When the Be-O pair (Be(Si)–O(i)) in 4H-SiC (No. 186) (4H polytype, charge -1, spin 1/2, on the quasi-cubic site of Si, about Cs symmetry, nucleus: Be with 1 O at 1.78 Å and 3 C at 1.82 to 1.92 Å, part of the defect, 2.47 Å from the atom with the most spin) is calculated with DFT-HSE06, the spin-up minus spin-down p occupation in the atom's PAW sphere is -0.001 electrons.
We ran HSE06 (partly with r2SCAN force constants) + T-matrix and Boltzmann transport on a Cu dopant on a Sn site in rutile SnO2 (orientation-averaged, defect charge -1, spin moment 2 μB, concentration 1·10²⁰ cm⁻³, neglecting scattering by free electrons and holes) (remark: the same calculation in r2SCAN missed its lab check on dopants that give free carriers; the defect's scattering is probably a little low; leaves out scattering by the defect's spin or reorientation) and found that its κL (300 K, defect IFC perturbation only) is 41.8 W/(m K).
When Be on Zr's site in monoclinic ZrO2 (P21/c) (charge -1, spin 1/2, about C1 symmetry, nucleus: Zr with 7 O at 2.03 to 2.29 Å, 4.25 Å from the atom with the most spin) is calculated with DD-PBE0 on HSE06 geometries (remark: this charge is never the stable one), the e²qQ/h (⁹¹Zr) is 25.1 MHz and the Voronoi atomic spin population ρ is 0.009 electrons.
When a Zn atom (bonded to 4 O; 2.70 Å from the defect) at an O vacancy with one H 2.2 Å away (charge -1; as H on metal; the missing O was bonded to 2 In and 1 Zn; the metals nearest to the vacant site are Zn at 1.7 Å, In at 1.7 Å, In at 1.9 Å, Zn at 3.1 Å and Zn at 3.5 Å) in indium zinc oxide (amorphous, 1 In per 1 Zn) is calculated with DFT-r2SCAN (remark: not checked against measurements; a learned potential made the glass; it may ionize in a larger cell; metals trap two of the electrons, and in HSE06 such forms are almost never as stable as charge +1; without the cell's charged background, about 0.2 eV higher per unit of positive charge; with the core hole its sign may differ), the Zn 1s binding energy shift in the initial-state approximation, relative to the Zn mean in the pristine film is -0.08 eV and the defect-induced initial-state shift in the Zn 1s binding energy of the same atom is 0.08 eV.